DFT results

HSE06+D3 predicts that BiInF8 in Cmmm, #65 has an energy of formation of -2.07 eV/atom. r2SCAN+rVV10 predicts that Hf5Tl2Te2 in I4/mmm has an energy of formation of -0.34 eV/atom. r2SCAN+rVV10 gives Al7Sb3Te7 in R3, #146 an energy of formation of -0.37 eV/atom. DFT-r2SCAN predicts that Nb6BiTe in P4/nmm, #129 has an energy of formation of -0.14 eV/atom. r2SCAN+rVV10 predicts that Al2TaSbO8 in Imm2, #44 has an energy of formation of -2.80 eV/atom. DFT-r2SCAN gives Li8HfO6 in R-3, #148 an energy of formation of -2.40 eV/atom. r2SCAN+rVV10 gives BeSnF4 in R3 an energy of formation of -2.94 eV/atom. DFT-r2SCAN predicts that Ta36SnSi17C18 in P-6m2, #187 has an energy of formation of -0.55 eV/atom. DFT-r2SCAN gives FeNi2Si3 in P-3m1, #164 an energy of formation of -0.23 eV/atom. DFT-r2SCAN predicts that YAgPd6O8 in Pm-3, #200 has an energy of formation of -1.06 eV/atom. r2SCAN+rVV10 gives Rb5Sc4O8 in Cmmm an energy of formation of -2.72 eV/atom. DFT-r2SCAN gives HfPtSn in F-43m an energy of formation of -1.09 eV/atom. DFT-r2SCAN gives Sc2Ti11Mo8Pt3B24 in Pmmm, #47 an energy of formation of -0.93 eV/atom. DFT-HSE06 predicts that Li11CuMo6O24 in P1, #1 has an energy of formation of -2.12 eV/atom. r2SCAN+rVV10 gives NaGd2O2 in I4/mmm, #139 an energy of formation of -2.40 eV/atom. r2SCAN+rVV10 gives BaSr(O2)2 in C2/m an energy of formation of -2.16 eV/atom. DFT-r2SCAN gives Ba2PbUO6 in P2_1/c, #14 an energy of formation of -2.92 eV/atom. DFT-r2SCAN predicts that W3Sb in P4/nmm, #129 has an energy of formation of 0.15 eV/atom. r2SCAN+U predicts that Ca2MnWO6 in P21/c has an energy of formation of -2.79 eV/atom. r2SCAN+rVV10 predicts that La3Cu3As4 in I-43d, #220 has an energy of formation of -1.05 eV/atom. DFT-r2SCAN predicts that CoNi2H in P-3m1, #164 has an energy of formation of 0.04 eV/atom. r2SCANh gives Si16C15N in Pm an energy of formation of -0.30 eV/atom. DFT-r2SCAN gives Mn3AlC in Pnma an energy of formation of -0.16 eV/atom. rev-vdW-DF2 predicts that Tl2SrS2 in R-3m, #166 has an energy of formation of -1.14 eV/atom. r2SCAN+rVV10 predicts that BeAuF7 in P3, #143 has an energy of formation of -1.72 eV/atom. r2SCAN+rVV10 predicts that CsBa3Si4 in Pmmn, #59 has an energy of formation of -0.41 eV/atom. DFT-r2SCAN predicts that TaIr7 in P4/mmm, #123 (NSP calculation) has an energy of formation of -0.35 eV/atom. r2SCAN+D4 gives HfTe3 in P2_1/m, #11 an energy of formation of -0.73 eV/atom. r2SCAN+rVV10 predicts that BaMo3Te3 in P6_3/m, #176 has an energy of formation of -0.73 eV/atom. r2SCAN+rVV10 gives Ca5YWO7F5 in P1 an energy of formation of -3.62 eV/atom. r2SCAN+rVV10 gives InGaAs2 in Pna2_1, #33 an energy of formation of -0.39 eV/atom. r2SCAN+U predicts that CrTi23O48 in P1, #1 has an energy of formation of -3.24 eV/atom.